Calculated properties

transition-state theory on optB88-vdW//r²SCAN+rVV10 predicts that the reaction Mo(CO)6 → Mo(CO)5* + CO on α-cristobalite SiO2(101) with 4.9 NH2 per nm² (1.63 nm² cell, gas at 10 Pa) (remark: r2SCAN+rVV10 missed its lab check on sticking probabilities; the slab has a lower form; the surface is metastable, as it has a lower form) has an activation energy for reaction out of the adsorbed state from the Arrhenius equation at 250 °C of 1.04 eV, a decadic logarithm of the rate coefficient in s⁻¹ for reaction out of the adsorbed state at 250 °C of 2.7, a log10 kr (reverse reaction, kr in s⁻¹) at 250 °C of 6.3 and a log10 of the fraction of impinging molecules that react at 250 °C of -9.0. transition-state theory on optB88-vdW//r²SCAN+rVV10 gives the reaction Ru(chd)(CO)3 → C9H7O3Ru* + H* (by C-H scission; Ru(chd)(CO)3 = tricarbonyl(1,3-cyclohexadiene)ruthenium) on clean cobalt (0001) surface (lateral cell area 0.84 nm², under 10 Pa of gas) (remark: r2SCAN+rVV10 missed its lab check on sticking probabilities; a higher saddle may lie on the way; a lower path may exist; with estimated vibrations) an activation energy for reaction out of the adsorbed state from the Arrhenius equation at 250 °C of 0.41 eV, a decadic logarithm of the rate coefficient in s⁻¹ for reaction out of the adsorbed state at 250 °C of 10.3, a log10 kr (reverse reaction, kr in s⁻¹) at 250 °C of 9.8 and a log10 of the fraction of impinging molecules that react at 250 °C of 0.0. transition-state theory on optB88-vdW//r²SCAN+rVV10 gives the reaction [C4H11O3Si]H* + HfCp(NMe2)3 → [C4H11O3Si]Hf(C5H5)(NMe2)2* + HNMe2 (HfCp(NMe2)3 = (cyclopentadienyl)tris(dimethylamido)hafnium) at a full inhibitor layer of butyltrihydroxysilane (bound by Si(nBu)(OH)3 → SiC4H11O3* + ½ H2; 5.4 per nm²) on clean tungsten (110) surface (lateral cell area 1.48 nm², under 10 Pa of gas) (remark: not checked against measurements; from a constrained structure, not a true saddle; with estimated vibrations) an activation energy for reaction out of the adsorbed state from the Arrhenius equation at 250 °C of 5.19 eV, a decadic logarithm of the rate coefficient in s⁻¹ for reaction out of the adsorbed state at 250 °C of -41.8 and a log10 of the fraction of impinging molecules that react at 250 °C of -54.6. transition-state theory on r²SCAN+rVV10 predicts that the reaction O-H* + Hf(MeCp)2Me(OMe) → O-Hf(MeCp)2(OMe)* + CH4 (Hf(MeCp)2Me(OMe) = methoxo(methyl)bis(methylcyclopentadienyl)hafnium) on OH-terminated 4H-SiC(0001) (one OH per surface Si atom) (lateral cell area 0.98 nm², under 10 Pa of gas) (remark: this method missed its lab check on sticking probabilities; on the hexagonally stacked one of this polytype's two terraces; the saddle may be that of another motion) has an activation energy for reaction out of the adsorbed state from the Arrhenius equation at 250 °C of 1.22 eV, a log10 of the forward prefactor in s⁻¹ at 250 °C, with the adsorbed state as the initial state of 10.4, a decadic logarithm of the rate coefficient in s⁻¹ for reaction out of the adsorbed state at 250 °C of -1.3, a log10 kr (reverse reaction, kr in s⁻¹) at 250 °C of -4.6 and a log10 of the fraction of impinging molecules that react at 250 °C of -13.2. transition-state theory on r²SCAN+rVV10 predicts that the reaction CoCp2 → C10H9Co* + H* (by C-H scission; CoCp2 = bis(cyclopentadienyl)cobalt) at a full inhibitor layer of bis(dimethylamino)dimethylsilane (bound by SiMe2(NMe2)2 → SiC6H17N2* + ½ H2; 1.9 per nm²) on clean ruthenium (0001) surface (lateral cell area 1.57 nm², under 10 Pa of gas) (remark: not checked against measurements; the inhibitors move aside, over an unknown barrier; with estimated vibrations) has an activation energy for reaction out of the adsorbed state from the Arrhenius equation at 250 °C of 0.82 eV, a log10 of the forward prefactor in s⁻¹ at 250 °C, with the adsorbed state as the initial state of 11.7, a decadic logarithm of the rate coefficient in s⁻¹ for reaction out of the adsorbed state at 250 °C of 3.8, a log10 kr (reverse reaction, kr in s⁻¹) at 250 °C of 5.0 and a log10 of the fraction of impinging molecules that react at 250 °C of -6.6. transition-state theory on rev-vdW-DF2//r²SCAN+rVV10 gives the reaction MoOF3* + H2 → MoHOF2* + HF on amorphous HfO2 (6.7 OH per nm²) that has undergone O-H* + MoOF4 → O-MoOF3* + HF (lateral cell area 1.19 nm², under 10 Pa of gas) (remark: not checked against measurements; an unconfirmed saddle; one patch of a glass that a learned potential made; the precursor's own reaction is doubtful; with estimated vibrations) an activation energy for reaction out of the adsorbed state from the Arrhenius equation at 250 °C of 1.06 eV, a decadic logarithm of the rate coefficient in s⁻¹ for reaction out of the adsorbed state at 250 °C of 1.8 and a log10 of the fraction of impinging molecules that react at 250 °C of -13.2. transition-state theory on r²SCAN+rVV10 gives the reaction [C8H18O3P]* + Mo(CO)6 → [C8H18O3P]Mo(CO)5* + CO at a full inhibitor layer of octylphosphonic acid (bound by OctPO3H2 + NH2* → PC8H18O3* + NH3; 4.3 per nm²) on amorphous Si3N4, surface groups: 4.3 NH2/nm² + 4.3 NH/nm² (lateral cell area 1.16 nm², under 10 Pa of gas) (remark: not checked against measurements; from a constrained structure, not a true saddle; its edge-sharing tetrahedra may be unusually reactive; one patch of a glass that a learned potential made; the slab has a lower form; with estimated vibrations) an activation energy for reaction out of the adsorbed state from the Arrhenius equation at 250 °C of 4.40 eV, a log10 of the forward prefactor in s⁻¹ at 250 °C, with the adsorbed state as the initial state of 12.2, a decadic logarithm of the rate coefficient in s⁻¹ for reaction out of the adsorbed state at 250 °C of -30.1 and a log10 of the fraction of impinging molecules that react at 250 °C of -42.9. transition-state theory on rev-vdW-DF2//r²SCAN+rVV10 predicts that the reaction [C4H7O2]* + MoO2Cl2 → Cl* + [C4H7O2]MoO2Cl* at a full inhibitor layer of butanoic acid (bound by nPrCOOH → C4H7O2* + ½ H2; 5.6 per nm²) on TiN(100) (clean surface) (lateral cell area 1.78 nm², under 10 Pa of gas) (remark: not checked against measurements; from a constrained structure, not a true saddle; the adsorbed precursor is ionized, so this holds only at about one per cell; the constraint may raise the top; with estimated vibrations) has an activation energy for reaction out of the adsorbed state from the Arrhenius equation at 400 °C of 1.98 eV, a decadic logarithm of the rate coefficient in s⁻¹ for reaction out of the adsorbed state at 400 °C of -4.3 and a log₁₀ of the forward reaction rate per surface site (s⁻¹) at 400 °C, back reaction ignored of -13.2. transition-state theory on r²SCAN+rVV10 predicts that the reaction O-H* + Ru(EtCp)2 → O-Ru(EtCp)* + EtCpH (Ru(EtCp)2 = bis(ethylcyclopentadienyl)ruthenium) at a full inhibitor layer of aniline (bound by aniline + OH* → C6H6N* + H2O; 2.7 per nm²), less one molecule per cell, on Mo native oxide, modeled as a-MoO3 with 4.1 OH/nm² (lateral cell area 1.46 nm², under 10 Pa of gas) (remark: not checked against measurements; an unconfirmed saddle; one patch of a glass that a learned potential made; with estimated vibrations) has an activation energy for reaction out of the adsorbed state from the Arrhenius equation at 250 °C of 0.29 eV, a log10 of the forward prefactor in s⁻¹ at 250 °C, with the adsorbed state as the initial state of 12.9, a decadic logarithm of the rate coefficient in s⁻¹ for reaction out of the adsorbed state at 250 °C of 10.1 and a log10 of the fraction of impinging molecules that react at 250 °C of -11.5. transition-state theory on r²SCAN+rVV10 predicts that the reaction MoOF3* + H2 → MoHOF2* + HF on amorphous Ta2O5 with 4.7 OH per nm², carrying the product of O-H* + MoOF4 → O-MoOF3* + HF (1.27 nm² cell, gas at 10 Pa) (remark: not checked against measurements; an unconfirmed saddle; one patch of a glass that a learned potential made; the precursor's own reaction is doubtful; the slab has a lower form; with estimated vibrations) has an activation energy for reaction out of the adsorbed state from the Arrhenius equation at 250 °C of 1.24 eV, a log10 of the forward prefactor in s⁻¹ at 250 °C, with the adsorbed state as the initial state of 11.1, a decadic logarithm of the rate coefficient in s⁻¹ for reaction out of the adsorbed state at 250 °C of -0.9 and a log10 of the fraction of impinging molecules that react at 250 °C of -15.3. transition-state theory on r²SCAN+rVV10 predicts that the reaction Hf(OiPr)4 → C12H27HfO4* + H* (by C-H scission; Hf(OiPr)4 = tetraisopropoxohafnium) at a full inhibitor layer of acetic acid (bound by AcOH → C2H3O2* + ½ H2; 6.7 per nm²), less one molecule per cell, on clean copper (111) surface (lateral cell area 1.48 nm², under 10 Pa of gas) (remark: not checked against measurements; the inhibitors move aside, over an unknown barrier; with estimated vibrations) has an activation energy for reaction out of the adsorbed state from the Arrhenius equation at 250 °C of 0.45 eV, a log10 of the forward prefactor in s⁻¹ at 250 °C, with the adsorbed state as the initial state of 12.5, a decadic logarithm of the rate coefficient in s⁻¹ for reaction out of the adsorbed state at 250 °C of 8.1, a log10 kr (reverse reaction, kr in s⁻¹) at 250 °C of 6.4 and a log10 of the fraction of impinging molecules that react at 250 °C of -4.1. transition-state theory on r²SCAN+rVV10 gives the reaction O-H* + Ru(EtCp)2 → O-Ru(EtCp)* + EtCpH (Ru(EtCp)2 = bis(ethylcyclopentadienyl)ruthenium) at a full inhibitor layer of (dimethylamino)trimethylsilane (bound by SiMe3(NMe2) + H* → SiC3H9* + C2H7N; 2.5 per nm²), less one molecule per cell, on amorphous Si2N2O slab bearing NH2 (1.7 nm⁻²), OH (3.4 nm⁻²) and NH (3.4 nm⁻²) (lateral cell area 1.18 nm², under 10 Pa of gas) (remark: not checked against measurements; its edge-sharing tetrahedra may be unusually reactive; one patch of a glass that a learned potential made; the slab has a lower form; with estimated vibrations) an activation energy for reaction out of the adsorbed state from the Arrhenius equation at 250 °C of 2.65 eV, a log10 of the forward prefactor in s⁻¹ at 250 °C, with the adsorbed state as the initial state of 12.8, a decadic logarithm of the rate coefficient in s⁻¹ for reaction out of the adsorbed state at 250 °C of -12.7, a log10 kr (reverse reaction, kr in s⁻¹) at 250 °C of 9.1 and a log10 of the fraction of impinging molecules that react at 250 °C of -24.5. transition-state theory on optB88-vdW//r²SCAN+rVV10 predicts that the reaction Ge-H* + Ru(dmbd)(CO)3 → Ge-Ru(CO)3(dmbd·H)* (Ru(dmbd)(CO)3 = tricarbonyl(2,3-dimethylbutadiene)ruthenium) on Si0.5Ge0.5(100)-(2×1), with one H on each dimer atom (1.22 nm² cell, gas at 10 Pa) (remark: r2SCAN+rVV10 missed its lab check on sticking probabilities; one random arrangement of the alloy; the saddle may be that of another motion) has an activation energy for reaction out of the adsorbed state from the Arrhenius equation at 250 °C of 1.26 eV, a decadic logarithm of the rate coefficient in s⁻¹ for reaction out of the adsorbed state at 250 °C of 0.3, a log10 kr (reverse reaction, kr in s⁻¹) at 250 °C of 1.7 and a log₁₀ of the forward reaction rate per surface site (s⁻¹) at 250 °C, back reaction ignored of -7.5. transition-state theory on optB88-vdW//r²SCAN+rVV10 gives the reaction Si-H* + MoO2(acac)2 → Si-(MoO2(acac)2·H)* (MoO2(acac)2 = bis(acetylacetonato)dioxomolybdenum) on H-passivated Si(100)-2×1 with each dimer atom bonded to one H (lateral cell area 2.36 nm², under 10 Pa of gas) (remark: r2SCAN+rVV10 missed its lab check on sticking probabilities; a spin crossing wasn't calculated; the path was followed in a higher electronic state) an activation energy for reaction out of the adsorbed state from the Arrhenius equation at 250 °C of 0.98 eV, a decadic logarithm of the rate coefficient in s⁻¹ for reaction out of the adsorbed state at 250 °C of 2.4, a log10 kr (reverse reaction, kr in s⁻¹) at 250 °C of -0.5 and a log10 of the fraction of impinging molecules that react at 250 °C of -6.8. transition-state theory on rev-vdW-DF2//r²SCAN+rVV10 predicts that the reaction [C7H15F3NSi]* + MoCl5 → Cl* + [C7H15F3NSi]MoCl4* at a full inhibitor layer of (dimethylamino)dimethyl(3,3,3-trifluoropropyl)silane (bound by SiMe2(C2H4CF3)(NMe2) → SiC7H15NF3* + ½ H2; 2.0 per nm²) on clean molybdenum (110) surface (lateral cell area 1.54 nm², under 10 Pa of gas) (remark: not checked against measurements; from a constrained structure, not a true saddle; the adsorbed precursor is ionized, so this holds only at about one per cell; the top may be a constrained point on the way into the layer; with estimated vibrations) has an activation energy for reaction out of the adsorbed state from the Arrhenius equation at 400 °C of 0.66 eV and a decadic logarithm of the rate coefficient in s⁻¹ for reaction out of the adsorbed state at 400 °C of 7.2. transition-state theory on r²SCAN+rVV10 gives the reaction aniline → NHPh* + H* (by N-H scission) on Ge(100)-(2×1), with one H on each dimer atom (1.28 nm² cell, gas at 10 Pa) (remark: this method missed its lab check on sticking probabilities) an activation energy for reaction out of the adsorbed state from the Arrhenius equation at 250 °C of 1.09 eV, a log10 of the forward prefactor in s⁻¹ at 250 °C, with the adsorbed state as the initial state of 11.4, a decadic logarithm of the rate coefficient in s⁻¹ for reaction out of the adsorbed state at 250 °C of 0.9, a log10 kr (reverse reaction, kr in s⁻¹) at 250 °C of 5.4 and a log₁₀ of the forward reaction rate per surface site (s⁻¹) at 250 °C, back reaction ignored of -8.1. transition-state theory on optB88-vdW//r²SCAN+rVV10 gives the reaction MoO2(acac)2 → MoO2(acac)* + acac* (MoO2(acac)2 = bis(acetylacetonato)dioxomolybdenum) on amorphous WO3 with an OH density of 4.1 nm⁻², as a model of native W oxide (lateral cell area 1.46 nm², under 10 Pa of gas) (remark: r2SCAN+rVV10 missed its lab check on sticking probabilities; a higher saddle may lie on the way; an approximate top, which may be no true saddle; one patch of a glass that a learned potential made; with estimated vibrations) an activation energy for reaction out of the adsorbed state from the Arrhenius equation at 250 °C of 0.91 eV, a decadic logarithm of the rate coefficient in s⁻¹ for reaction out of the adsorbed state at 250 °C of 3.6, a log10 kr (reverse reaction, kr in s⁻¹) at 250 °C of 0.6 and a log₁₀ of the forward reaction rate per surface site (s⁻¹) at 250 °C, back reaction ignored of 3.1. transition-state theory on optB88-vdW//r²SCAN+rVV10 gives the reaction MoCl5 → MoCl4* + Cl* at a full inhibitor layer of (dimethylamino)trimethylsilane (bound by SiMe3(NMe2) → SiC5H14N* + ½ H2; 1.9 per nm²), less one molecule per cell, on bare Ir(111) (1.59 nm² cell, gas at 10 Pa) (remark: not checked against measurements; with estimated vibrations) an activation energy for reaction out of the adsorbed state from the Arrhenius equation at 400 °C of 0.32 eV, a decadic logarithm of the rate coefficient in s⁻¹ for reaction out of the adsorbed state at 400 °C of 10.8, a log10 kr (reverse reaction, kr in s⁻¹) at 400 °C of 10.0 and a log₁₀ of the forward reaction rate per surface site (s⁻¹) at 400 °C, back reaction ignored of 4.1. transition-state theory on optB88-vdW//r²SCAN+rVV10 predicts that the reaction Ru(EtCp)2 → C14H17Ru* + H* (by C-H scission; Ru(EtCp)2 = bis(ethylcyclopentadienyl)ruthenium) at a full inhibitor layer of butanethiol (bound by BuSH + OH* → C4H9S* + H2O; 3.8 per nm²), less one molecule per cell, on amorphous RuO2 film on Ru(0001) bearing 3.8 OH/nm² (model of the native oxide on Ru) (lateral cell area 1.57 nm², under 10 Pa of gas) (remark: not checked against measurements; an unconfirmed saddle; its electronic state is in doubt; one patch of a glass that a learned potential made; the reference layer relaxed to a lower form; with estimated vibrations) has an activation energy for reaction out of the adsorbed state from the Arrhenius equation at 250 °C of 2.07 eV, a decadic logarithm of the rate coefficient in s⁻¹ for reaction out of the adsorbed state at 250 °C of -6.4 and a log₁₀ of the forward reaction rate per surface site (s⁻¹) at 250 °C, back reaction ignored of -11.0. transition-state theory on rev-vdW-DF2//r²SCAN+rVV10 gives the reaction Ru(EtCp)2 → Ru(EtCp)* + EtCp* (Ru(EtCp)2 = bis(ethylcyclopentadienyl)ruthenium) on bare TaN(100) (cubic, distorted) (lateral cell area 1.54 nm², under 10 Pa of gas) (remark: this method missed its lab check on sticking probabilities; a higher saddle may lie on the way; a structure isn't fully relaxed; its electronic state is in doubt; the ideal slab's distortion is peculiar to this cell; the saddle may be that of another motion) an activation energy for reaction out of the adsorbed state from the Arrhenius equation at 250 °C of 0.90 eV, a decadic logarithm of the rate coefficient in s⁻¹ for reaction out of the adsorbed state at 250 °C of 3.6, a log10 kr (reverse reaction, kr in s⁻¹) at 250 °C of -6.8 and a log10 of the fraction of impinging molecules that react at 250 °C of -6.0. transition-state theory on r²SCAN+rVV10 gives the reaction C6H11O* + H2 → C6H12O + H* at a full inhibitor layer of 3-hexyne (bound by hexyne + H* → C6H11*; 2.8 per nm²) on Co native oxide surface model: wurtzite CoO(0001), 5.7 OH/nm², all bridging (lateral cell area 1.40 nm², under 10 Pa of gas) (remark: this method missed its lab check on layers' densities and losses) an activation energy for reaction out of the adsorbed state from the Arrhenius equation at 250 °C of 0.89 eV, a log10 of the forward prefactor in s⁻¹ at 250 °C, with the adsorbed state as the initial state of 8.5, a decadic logarithm of the rate coefficient in s⁻¹ for reaction out of the adsorbed state at 250 °C of -0.1, an Arrhenius desorption energy E_des of the gaseous product, T = 250 °C of 0.96 eV, a log10 of the prefactor of desorption of the gaseous product in s⁻¹ at 250 °C of 19.6 and a log10 k in s⁻¹ for the product desorption step at 250 °C of 10.4.